DFT results

strontium zinc molybdenum oxide (Sr2ZnMoO6) in #225 / HSE03 / calculated minimum vertical band gap 3.560 eV
Al4PN3 in #8 / MACE-MPA-0 (machine-learned potential) / θD from the mean sound velocity 698.5 K
Dy2Ru9Fe3P7 in P-6 / GGA-PBE / lattice constant a 9.485 angstrom / unit cell dimension c 3.812 angstrom
intermetallic Sc2Fe3Ga in #194 / PW91 / net spin moment 0.72 μ_B/atom
intermetallic Mo2PtCo in #156 / r²SCAN / volume 14.6 Å3/atom
GaSc2N3 in P-3m1 / GGA-PBEsol / volume 10.6 Å3/atom
hafnium titanium nitride (Hf2Ti3N5) in #139, +1.2% uniaxial strain along [001] / PET-OMat-S (machine-learned potential) / strain energy per atom 2.103 meV per atom / uniaxial stress σ (positive in tension) 5.082 GPa
intermetallic NbW2 in #139, +1.6% biaxial strain in the (001) plane, other dimensions held / GGA-PBE / electronic DOS in a window of about ±0.2 eV centered on the Fermi energy 0.433 states/eV per atom / half-trace of the in-plane stress tensor (compression negative) 8.895 GPa
rhenium germanide (ReGe2) in #139 / GGA-PBEsol / ΔEf 0.13 eV per atom [experiment: ReGe2 (phase not stated): formation enthalpy = -8.37 kJ/mol (vapor-tension measurements)]
GeSSe in P1 / GGA-PBEsol / hole eff. mass (directional harmonic avg.) 0.491 m₀ / total-energy difference E − E(ordered I212121) 0.303 meV per atom
Ti2CoCu in P4/mmm, +0.5% biaxial strain in the (100) plane / DFT-LDA / calculated band gap Eg 0.00 eV
yttrium gallium aluminum nitride (YGa2AlN4) in #119 / GGA-PBEsol / hole eff. mass (directional harmonic avg.) 0.314 m₀
Na2Li2SeTe in #99 / PET-OMat-S (machine-learned potential) / softest optical mode frequency at q = 0 (negative if unstable) 83.09 cm^-1
indium aluminum nitride (In2AlN3) in #164 / PET-OMat-S (machine-learned potential) / volume 11.5 Å3/atom
Ga7AlN8 in P3m1, +2% biaxial strain in the (0001) plane, other dimensions held / MACE-MPA-0 (machine-learned potential) / strain energy per atom 11.68 meV per atom / half-trace of the in-plane stress tensor (compression negative) 7.815 GPa
Cd2SeTe in #156 / HSE / calculated minimum vertical band gap 1.230 eV